r²SCAN+rVV10 run on hydroxylated α-Al2O3(0001), with 15.3 bridging OH per nm², reaction O-H* + YCp3 → O-Y(C5H5)2* + CpH (first ligand exchange), 1.37 nm² cell finished: d_Y–O (newly formed bond, final state) = 2.16 Å